Simulation summary

1. monoclinic PbAl4O8(100) (C2/m): r²SCAN E_surf 1.28 J/m2
2. hexagonal CaGaGe (P63/mmc): r²SCAN B0 54 GPa
3. orthorhombic Ba3ThTe7 (Imm2): r2SCAN+rVV10 shear modulus μ 16 GPa, modulus of elasticity 42 GPa
4. orthorhombic LiCaPd (Pnma): r²SCAN shear modulus μ 20 GPa, modulus of elasticity 51 GPa
5. trigonal Sc2NCl2 (P-3m1): rev-vdW-DF2 E_f -2.21 eV atom⁻¹
6. orthorhombic LaPtSi2 (Cmcm): r²SCAN B0 124 GPa
7. triclinic V4O5(PO4)2 (P1), gap: HSE06, wavelength: 365, thickness: 500: r2SCAN+U with independent particles and HSE06's gap, at long wavelengths n(0) (IPA) 2.16, Δn(ω→0) in the IPA 0.123
8. monoclinic Ti2V2C3(101) (C2/m): r²SCAN work function φ 4.05 eV
9. κ-alumina, temperature: 300: Boltzmann equation in PET-MAD, on a structure that the potential relaxed and DFT didn't ratio of coherences' conductivity κC to total lattice thermal conductivity at room temperature (Boltzmann equation, machine-learned force field) 10.52 %, four-phonon scattering fraction for heat-carrying phonons at room temperature (BTE, MLIP) 5.8 %, phonon mean-free-path at a normalised accumulated thermal conductivity of 0.5 at room temperature (Peierls–Boltzmann equation, ML interatomic potential) 33.3 nm, κ_lat (a axis, 300 K, MLIP-BTE) 11.60 W/m-K, lattice thermal conductivity along the b axis at room temperature from the Boltzmann transport equation with a machine-learning potential 8.44 W/m-K, κL along c at room temperature (MLIP-BTE) 8.69 W/m-K; vs lab value: Al2O3 (corundum, R-3c): thermal conductivity = 0.3 W/(cm K), or 30 W/(m K) (in the basal plane, 298 K); Al2O3 (phase not stated): thermal conductivity = 0.35 W/(cm K), or 35 W/(m K) (along c, 298 K)
10. monoclinic Li4FeSbO6 (C2): r2SCAN+U B0 105 GPa
11. orthorhombic gadolinium tritelluride (Cmcm): r2SCAN+rVV10 magnetic moment 0.00 Bohr magnetons per atom
12. orthorhombic Sc5Si6(010) (Cmmm): r²SCAN E_surf 1.23 J/m2